| Compound | Space group | System | Functional | Result |
|---|---|---|---|---|
| NaCuSc2Te4 | P4/mmm | - | DFT-PBEsol | density of states within about 0.2 eV of the Fermi level 0.277 states/eV per atom |
| S2 Se2 Ta1 W1 | P3m1, #156 | ε_[11-20] = -1.5%, uniaxial | PBE+D3(BJ) | density of states within about 0.2 eV of the Fermi level 0.425 states/eV per atom; energy relative to the unstrained cell 2.810 meV/atom; uniaxial stress, positive in tension -2.963 GPa |